Calculated properties

formula	symmetry	system	functional	remark	energy of substitution [eV]
alpha-PbO2-type GeO2	Pbcn	P substituting for O, 1 in 16	DFT (LDA)	doubtful: it includes the strain energy of another functional's geometry	6.96